PBEsol ΔSCF on r²SCAN geometries predicts that the Al_As defect in zincblende AlAs [F-43m] (charge +4, atom: Al with 3 As at 2.63 Å and 6 Al at 2.85 to 3.24 Å, part of the defect) (remark: such values missed their lab check, which had only other elements; one k-point can split like atoms by about 0.3 eV; less sure, as charge may have moved towards the hole) has a binding-energy shift of the Al 2p photoemission peak from its position in the defect-free material of 1.80 eV.

PBEsol ΔSCF on r²SCAN geometries predicts that an Al atom (bonded to 3 O at 1.82 to 1.86 Å and 3 Mo at 2.78 to 3.00 Å; 2.3 Å into the amorphous Al2O3 from the electrode's outer plane) in a stack of amorphous Al₂O₃ layer contacted on both sides by Mo(110) (remark: atoms' shifts narrowly missed their lab check; one small model of the interface; the stack has a lower, rebuilt form; the shift's zero is unsure by a few tenths of an eV; the frozen core made Al's shifts 12% off in test molecules) has an Al 2p core-level shift with respect to the mean binding energy in a-Al₂O₃ 3–5.5 Å from the metal of -1.06 eV, an initial-state component of the Al 2p BE shift (vs. mean BE 3–5.5 Å from the metal in a-Al₂O₃) of -0.15 eV and a final-state term of ΔEB(Al 2p) relative to the mean line 3–5.5 Å from the metal in a-Al₂O₃ of -0.91 eV.

HSE06 ΔSCF gives an Al atom (bonded to 5 O at 1.77 to 2.09 Å; 4.6 Å from the defect's centre; 1.8 Å into the amorphous Al2O3 from the interface) at interstitial H (charge +1; 0.1 Å into the amorphous Al2O3 from the interface) in a stack of amorphous Al2O3 on amorphous SiO2 (remark: atoms' shifts narrowly missed their lab check; one small model of the interface; includes a wider rearrangement of the stack; the frozen core made Al's shifts 12% off in test molecules) an Al 2p core-level shift with respect to the mean binding energy in the interior of a-Al₂O₃ without the defect of 1.22 eV.

PBEsol ΔSCF on HSE06 geometries predicts that an Al atom (bonded to 4 N at 1.85 to 2.13 Å; 2.0 Å from the defect's centre; 3.3 Å into the Al0.25Ga0.75N from the interface at the Ga face (0001) of GaN) at interstitial H (charge +1; 5.3 Å into the Al0.25Ga0.75N from the interface at the Ga face (0001) of GaN) in a stack of pseudomorphic Al0.25Ga0.75N on GaN(0001) (remark: atoms' shifts narrowly missed their lab check; one small model of the interface; the alloy is an ordered stand-in; the frozen core made Al's shifts 12% off in test molecules) has an Al 2p BE shift (reference: mean line position inside defect-free Al₀.₂₅Ga₀.₇₅N) of 0.90 eV, an initial-state term of the Al 2p XPS chemical shift, measured from the mean peak position within the Al₀.₂₅Ga₀.₇₅N layer of the defect-free model of 0.97 eV and a final-state shift ΔE_fin(Al 2p) relative to the defect-free Al₀.₂₅Ga₀.₇₅N interior mean of -0.07 eV.